a free-standing (011) slab of polar orthorhombic (Pca21) HfO2 with 8 cation layers (polar c axis, coverage of 1 HF per 37 Å² on each face) was studied in PBEsol on r²SCAN+rVV10 geometries (remark: not checked against measurements; includes the effect of the field from its faces' net charge; it may have no barrier to the lower form; rough, as the bare film leaves this phase; only metastable), where its energy change from the bare film (per HF taken up, negative if favorable) equals -1.530 eV.
Within PBEsol on r²SCAN+rVV10 geometries, a free-standing (001) film of 8 cation layers cut from polar orthorhombic (Pca21) ZrO2 (polar axis c, with 2 H2O taken up on each face per 27 Å² cell, faces named by its polarization as cut) (remark: the same calculation in r2SCAN+rVV10 missed its lab check; the film left that phase as it relaxed, and what it became depends on the search; rough, as the bare film leaves this phase) is found to have an energy change from the bare film (per H2O taken up, negative if favorable) of -1.432 eV.
a free-standing (100) film of 8 cation layers cut from tetragonal (P42/nmc) Hf0.5Zr0.5O2 (indexed on a 3.6 × 3.6 × 5.2 Å cell, Hf and Zr in alternate planes, with 1 × (O replaced by 2 F) on each face per 37 Å² cell) was studied in r²SCAN+rVV10 (remark: not checked against measurements; it may have no barrier to the lower form; rough, as the bare film leaves this phase; only metastable), where its energy change from the bare film (per O replaced by 2 F, taking up HF and giving off H2O, negative if favorable) equals -2.553 eV.